We ran DFT-LDA on PbCdSr₄P₂As₂ (space group #6) (remark: doubtful: the gap is so narrow that the bands may be inverted) and found that its hole mass (harmonic mean over directions) is 0.251 m_e. When Y2O2IBr (space group C2/m) is calculated with r2SCAN+rVV10, the electron effective mass is 1.08 electron masses. We ran r²SCAN on GaSbAs₂ (space group #166) and found that its resistivity times mean free path, ρλ (in the basal plane) is 10.37 10⁻¹⁶ Ω m² and its resistivity times mean free path, ρλ (along c) is 9.558 10⁻¹⁶ Ω m². When strontium sulfide (space group #160) is calculated with MS1, the calculated smallest direct gap is 3.680 eV. As measured, SrS (NaCl structure, Fm-3m) has a smallest direct gap of 4.83 eV (2 K, at X). When InNa₅O₄ (space group #12) is calculated with WC, the formation energy is -1.38 eV per atom. When PdLaGeO (space group #129) is calculated with r2SCAN+D3(BJ)-ATM, the density of states within about 0.2 eV of the Fermi level is 0.268 states/eV per atom. When Z-phase CrTaN ((001)-plane biaxial strain: +0.75%) is calculated with MACE-MPA-0 (machine-learned potential) (remark: without LO-TO splitting), the highest zone-center phonon is 402 cm⁻¹. We ran r²SCAN on TiLa₂SrO₆ (space group #148) and found that its static dielectric constant is 43.5. When Cs2PbCl4Br2 (space group I4/mmm) is calculated with PET-MAD-S 1.6 (machine-learned potential), the shear modulus (Hill average) is 6.26 GPa, the Young's modulus (Hill average) is 15.96 GPa, the elastic constant C11 is 19.30 GPa, the elastic constant C12 is 5.88 GPa, the elastic constant C13 is 9.41 GPa and the elastic constant C33 is 17.97 GPa. We ran GGA-PBEsol on Li₂NaP (space group #225) and found that its bulk modulus is 40 GPa. When Zn₆SSe₂Te₃ (space group #6) is calculated with r²SCAN, the lattice constant a is 7.150 Å, the lattice constant b is 4.144 Å, the lattice constant c is 10.11 Å, the density is 5.353 g/cm³, the mean distance to the nearest neighbour is 2.465 Å and the β of the conventional cell is 90.31 °. When ZnNi₆Mo (space group #123) is calculated with MACE-MPA-0 (machine-learned potential), the lowest optical phonon at the zone centre (negative if imaginary) is 126.4 cm⁻¹. We ran HSE on MgCa₂Te₃ (space group #164) and found that its calculated band gap is 2.45 eV. We ran r2SCAN+rVV10 on IrCoF₆ (space group #148) (at p = 3 GPa) and found that its magnetic moment is 0.50 μB per atom. We ran HISS on GaLuO₃ (space group #167) and found that its volume is 10.6 Å³ per atom. When Pb3ZnS2Se2 (space group R3m) is calculated with PET-OMat-S (machine-learned potential), the formation energy is -0.49 eV per atom.